Computed values

1. InS in R$\bar{3}$m, rhombohedral: r²SCAN hole effective mass m$_h$* in the (001) plane 2.3 m_e, hole effective mass along c 0.12 m_e